DFT results

crystal & case & functional & remark & result \\
\hline
aluminum-doped HfO$_{2}$, monoclinic P21/c polymorph, 6.25% cation-site substitution, 1.56% of O sites vacant as compensation & zero stress, one Hf$_{30}$Al$_{2}$O$_{63}$ special quasirandom structure (SQS) & HSE06 on r2SCAN+rVV10 geometries & not checked against measurements & calculated E$_{g}$ (counting any defect levels) 5.66 eV \\
non-polar orthorhombic (Pbcn) HfO2 & clamped to the polar phase's (001) plane at +1% biaxial strain, in its own lowest orientation & DFT (r2SCAN) & not checked against measurements & calculated E$_{g}$ 5.06 eV \\
perovskite-phase SrTiO$_{3}$ with 2 lanthanum substituted for strontium and 1 strontium vacancy for every 8 formula units & minimum-energy configuration among those examined, no residual stress, sp. gr. P-4m2 & HSE06 on r2SCAN+rVV10 geometries & not checked against measurements & calculated E$_{g}$ 3.65 eV \\
Pca2₁ HfO$_{2}$ with Gd on 3.12% and Nb on 3.12% of the cation sites & zero stress, one Hf$_{30}$GdNbO$_{64}$ special quasirandom structure (SQS) & DFT-PBEsol & not checked against measurements; 4f levels left out & calculated E$_{g}$ (counting any defect levels) 3.12 eV \\
antipolar orthorhombic (Pbca) HfO$_{2}$ doped with 12.5 cat.% C & zero stress, one Hf$_{28}$C$_{4}$O$_{64}$ special quasirandom structure (SQS) & HSE06 on r2SCAN+rVV10 geometries & not checked against measurements & calculated E$_{g}$ (counting any defect levels) 5.10 eV \\
a 4-layer stack of MoSe2 in AbA CaC BcB CbC stacking & sites lettered from the bottom, anions in capitals & DFT (LDA) & not checked against measurements & calculated E$_{g}$ 0.82 eV \\
bilayer SnSe$_{2}$ (antiparallel, AbC AcB stacking) & under -4% biaxial strain, stacking listed bottom to top, anions in uppercase & HSE06 on r2SCAN+rVV10 geometries & not checked against measurements & calculated E$_{g}$ 1.10 eV \\
bismuth-doped ZrO$_{2}$, monoclinic P21/c polymorph, 6.25% cation-site substitution, 1.56% of O sites vacant as compensation & zero stress, one Zr$_{30}$Bi$_{2}$O$_{63}$ special quasirandom structure (SQS) & hybrid DFT (HSE06) & not checked against measurements & calculated E$_{g}$ (counting any defect levels) 3.64 eV \\
RP-structured Sr$_{3}$Ti$_{2}$O$_{7}$ & (001) film at -3% biaxial strain, space group Ccce & r2SCAN+rVV10 & not checked against measurements & calculated E$_{g}$ 2.70 eV \\
cerium-doped tetragonal-phase ZrO$_{2}$ (P42/nmc), doping level 6.25% of cation sites & -2% biaxial strain relative to the polar phase's (001) plane, lowest-energy orientation for this phase, one Zr$_{30}$Ce$_{2}$O$_{64}$ SQS cell & DFT (r2SCAN) & not checked against measurements & calculated E$_{g}$ (counting any defect levels) 2.79 eV \\
perovskite SrTiO3 with 5 Sn for Ti in 8 formula units & one quasi-random cell, stress-free, space group P1 & DD-PBE0 on r2SCAN+rVV10 geometries & not checked against measurements; its symmetry isn't settled & calculated E$_{g}$ 4.73 eV \\
Zn/Ti co-substituted wurtzite AlN with cation-site fractions of 16.7% Zn and 16.7% Ti & (0001) growth plane, -3% biaxial strain, disorder represented by a single quasi-random Al$_{32}$Zn$_{8}$Ti$_{8}$N$_{48}$ supercell & DFT (r2SCAN) & the same calculation in HSE06 missed its lab check & calculated E$_{g}$ (counting any defect levels) 1.39 eV \\
180° domain wall on the (10-10) plane in wurtzite BeO & IDB*-type zigzag inversion domain boundary & HSE06 on r2SCAN+rVV10 geometries & not checked against measurements; small changes of the gap are unreliable & calculated E$_{g}$ (of a single domain, on the supercell's k-mesh) 9.65 eV; calculated E$_{g}$ (with the walls, on the supercell's k-mesh) 9.56 eV; valence band maximum relative to that of a single domain 0.06 eV; CBM shift with respect to the single domain -0.02 eV \\
tetragonal (P42/nmc) HfO2 with In on 12.5% of the cation sites and Nb on 12.5% of the cation sites & stress-free, one quasi-random Hf24In4Nb4O64 cell & DFT (LDA) & not checked against measurements; the tetragonal cell is distorted, and is tetragonal only on average & calculated E$_{g}$ (counting any defect levels) 3.12 eV \\
polar orthorhombic HfO$_{2}$ (Pca2₁) with N on 3.12% of anion sites, charge-compensated by vacancies on 1.56% of O sites & Hf$_{32}$O$_{61}$N$_{2}$ simulation cell under stress-free conditions, homogeneous 180° switching through the Pbcm structure with oxygen crossing the metal-atom planes & HSE06 on r2SCAN+rVV10 geometries & - & calculated E$_{g}$ (at the transition state) 4.17 eV \\
HfO$_{2}$:B (Pca2₁, 12.5% cation-site substitution, 3.12% of O sites vacant for charge balance) & zero external stress, single Hf$_{28}$B$_{4}$O$_{62}$ SQS cell, concerted ferroelectric switching by O migration across the cation layers via Pbcm & HSE06 on r2SCAN+rVV10 geometries & - & calculated E$_{g}$ (at the transition state) 5.23 eV \\
Hf$_{0.5}$Zr$_{0.5}$O$_{2}$ in the centrosymmetric, antipolar orthorhombic Pbca structure & +1% biaxial strain relative to the polar phase's (001) plane, lowest-energy orientation for this phase, one Hf$_{16}$Zr$_{16}$O$_{64}$ SQS cell & HSE06 on r2SCAN+rVV10 geometries & not checked against measurements & calculated E$_{g}$ 5.63 eV \\
180° domain wall on the (10-10) plane in wurtzite ZnO & zigzag inversion domain boundary of IDB* type, (0001) biaxial strain of +2% & HSE06 on r2SCAN+rVV10 geometries & not checked against measurements; small changes of the gap are unreliable & calculated E$_{g}$ (of a single domain, on the supercell's k-mesh) 2.52 eV; calculated E$_{g}$ (with the walls, on the supercell's k-mesh) 2.52 eV; valence band maximum relative to that of a single domain 0.02 eV; CBM shift with respect to the single domain 0.02 eV \\
tetragonal (P42/nmc) Hf0.5Zr0.5O2 with Al on 6.25% of the cation sites and Ta on 6.25% of the cation sites & clamped to the polar phase's (001) plane at -2% biaxial strain, in its own lowest orientation, one quasi-random Hf14Zr14Al2Ta2O64 cell & HSE06 on r2SCAN+rVV10 geometries & not checked against measurements; the tetragonal cell is distorted, and is tetragonal only on average & calculated E$_{g}$ (counting any defect levels) 5.40 eV \\
180° DW on (100) in o-ZrO$_{2}$ (Pca21) & with the tetragonal pattern reversed and the polar layers shifted by half a cell & HSE06 on r2SCAN+rVV10 geometries & not checked against measurements & calculated E$_{g}$ (of a single domain, on the supercell's k-mesh) 5.52 eV; calculated E$_{g}$ (with the walls, on the supercell's k-mesh) 5.49 eV; valence band maximum relative to that of a single domain 0.02 eV; CBM shift with respect to the single domain -0.02 eV \\
(Y, Ta) co-doped rutile TiO$_{2}$ with 1 Y and 1 Ta on Ti sites in 8 formula units & lowest-energy config. found, stress = 0, SG Cm & HSE06 on r2SCAN+rVV10 geometries & not checked against measurements & calculated E$_{g}$ 3.61 eV \\
NaCl-type Al$_{0.83}$Sc$_{0.17}$N with Lu substituting 8.33% of the cations & zero stress, one Al$_{36}$Sc$_{8}$Lu$_{4}$N$_{48}$ special quasirandom structure (SQS) & HSE06 on r2SCAN+rVV10 geometries & this method missed its lab check & calculated E$_{g}$ (counting any defect levels) 2.74 eV \\
polar orthorhombic (Pca2_1) Hf$_{0.5}$Zr$_{0.5}$O$_{2}$, Al on 6.25% of cation sites, Si on 3.12% of cation sites, compensating O vacancies on 1.56% of O sites & zero stress, one Zr$_{15}$Hf$_{14}$Al$_{2}$SiO$_{63}$ special quasirandom structure (SQS) & hybrid DFT (HSE06) & not checked against measurements; the polar phase is strongly distorted & calculated E$_{g}$ (counting any defect levels) 5.27 eV \\
polar orthorhombic (Pca21) ZrO2 with Co on 3.12% of the cation sites and compensating vacancies on 1.56% of the O sites & stress-free, one quasi-random Zr31CoO63 cell, uniform polarization reversal with oxygen crossing the cation planes, through Pbcm & HSE06 on r2SCAN+rVV10 geometries & - & calculated E$_{g}$ (at the transition state) 3.92 eV \\